Relaxed structures from a DFT study of gaseous VEt4; name: tetraethylvanadium

They can include metastable forms and fragments. An ion may have rearranged or come apart. Learned potentials proposed many of the starting structures.

The neutral form of VEt4 (8 C, 20 H and 1 V atoms, doublet), relaxed in ωB97X-D3(BJ):
29
pbc="F F F"
V -0.002 0.001 0
C -1.361 1.451 2.247
C -0.331 1.627 1.131
H -1.135 0.57 2.872
H -1.407 2.321 2.925
H -2.373 1.307 1.835
H 0.69 1.787 1.54
H -0.557 2.5 0.491
C -1.866 0.849 -2.191
C -1.672 -0.199 -1.095
H -2.72 0.621 -2.852
H -2.047 1.847 -1.759
H -0.974 0.931 -2.836
H -2.556 -0.279 -0.436
H -1.502 -1.21 -1.524
C 1.808 -0.825 -2.244
C 1.64 0.213 -1.135
H 2.642 -0.586 -2.928
H 2.008 -1.825 -1.826
H 0.899 -0.907 -2.864
H 1.454 1.227 -1.551
H 2.541 0.292 -0.499
C 1.422 -1.478 2.188
C 0.361 -1.639 1.1
H 1.217 -0.603 2.828
H 2.423 -1.332 1.749
H 1.485 -2.356 2.854
H 0.565 -2.505 0.443
H -0.649 -1.802 1.536

The cation of VEt4 (8 C, 20 H and 1 V atoms, charge +1, triplet), relaxed in ωB97X-D3(BJ):
29
pbc="F F F"
V 0.42 0.344 -0.234
C 1.157 -1.573 0.997
C -0.288 -1.979 1.302
H 1.382 -1.594 -0.096
H 1.895 -2.264 1.424
H 1.431 -0.584 1.44
H -0.436 -2.027 2.391
H -0.477 -2.989 0.907
C 2.083 0.68 -1.87
C 0.73 0.108 -2.218
H 2.286 1.663 -2.317
H 2.197 0.911 -0.748
H 2.933 0.009 -2.058
H 0.154 0.697 -2.942
H 0.756 -0.949 -2.525
C -2.77 -1.363 0.979
C -1.311 -1.006 0.7
H -2.957 -1.389 2.063
H -3.004 -2.356 0.567
H -3.455 -0.632 0.526
H -1.202 -0.967 -0.417
H -1.152 0.02 1.124
C -0.455 2.532 -0.284
C 0.606 2.122 0.711
H -0.779 1.67 -0.975
H -1.41 2.847 0.16
H -0.122 3.285 -1.012
H 1.537 2.698 0.651
H 0.251 2.084 1.753

The anion of VEt4 (8 C, 20 H and 1 V atoms, charge -1, triplet), relaxed in ωB97X-D3(BJ):
29
pbc="F F F"
V -0.001 0.002 -0.002
C -1.535 1.414 2.212
C -0.32 1.635 1.299
H -1.409 0.504 2.828
H -1.744 2.248 2.915
H -2.456 1.261 1.62
H 0.591 1.798 1.914
H -0.455 2.564 0.706
C -1.886 1.008 -2.167
C -1.67 -0.224 -1.276
H -2.754 0.935 -2.856
H -2.04 1.918 -1.558
H -0.998 1.203 -2.797
H -2.579 -0.416 -0.668
H -1.531 -1.128 -1.907
C 1.973 -0.809 -2.168
C 1.719 0.339 -1.18
H 2.87 -0.678 -2.81
H 2.102 -1.77 -1.637
H 1.113 -0.944 -2.85
H 1.607 1.297 -1.733
H 2.602 0.473 -0.519
C 1.448 -1.615 2.127
C 0.269 -1.746 1.152
H 1.3 -0.766 2.819
H 2.391 -1.412 1.585
H 1.63 -2.512 2.756
H 0.426 -2.616 0.48
H -0.665 -1.962 1.715
